First-principles data

DFT (r2SCAN) gives Li2TiS3 [P-1] a total magnetic moment per atom of 0.00 μ_B/atom.
DFT (r2SCAN) predicts that TcIrSi3 [Pna21] has a total magnetic moment per atom of 0.00 μ_B/atom.
r2SCAN+rVV10 predicts that CsSr2As [R-3m] has a total magnetic moment per atom of 0.31 μ_B/atom.
DFT (r2SCAN) predicts that Ag2MnO3 [C2/m] has a total magnetic moment per atom of 0.00 μ_B/atom.
r2SCAN+U predicts that VO [P6̄m2] has a total magnetic moment per atom of 0.00 μ_B/atom.
DFT (r2SCAN) predicts that CaAu₂O₄ [I4₁/a] has a total magnetic moment per atom of 0.00 μ_B/atom.
r2SCAN+rVV10 predicts that LiPo₄Te₃ [Immm] has a total magnetic moment per atom of 0.00 μ_B/atom.
HSE06+D3 predicts that CuMgAuSiTe₄ [I4̄] has a total magnetic moment per atom of 0.00 μ_B/atom.
r2SCAN+U predicts that Ba₆Sr₄Mg₂Ga₂OsTa₂W₃O₃₀ [Immm] has a total magnetic moment per atom of 0.00 μ_B/atom.
DFT (r2SCAN) gives Nb₂N [P3̄m1] a total magnetic moment per atom of 0.00 μ_B/atom.
r2SCAN+U gives Li2VO2F [P-3m1] (remark: the magnetic order is undecided) a total magnetic moment per atom of 0.00 μ_B/atom.
DFT (r2SCAN) predicts that ScZrPd6 [Fm-3m] has a total magnetic moment per atom of 0.00 μ_B/atom.
DFT (r2SCAN) predicts that V₆PtZn [Pm3̄] has a total magnetic moment per atom of 0.00 μ_B/atom.
r2SCAN+rVV10 predicts that Ag2Au2SiSe4 [C2] has a total magnetic moment per atom of 0.00 μ_B/atom.
DFT (r2SCAN) predicts that Sc₃ZrN₃ [Cm] has a total magnetic moment per atom of 0.00 μ_B/atom.
DFT (r2SCAN) predicts that BaSrZnGe [F4̄3m] has a total magnetic moment per atom of 0.00 μ_B/atom.